DFT results

Si segregated at the Σ3 (111)[1-10] symmetric tilt grain boundary in fcc Cu, substitutional at a Cu site 2.1 Å from the GB plane, one solute per 0.66 nm² / DFT-r2SCAN (remark: this method missed its lab check) / segregation energy from a substitutional site in bulk Cu (negative if bound) 0.01 eV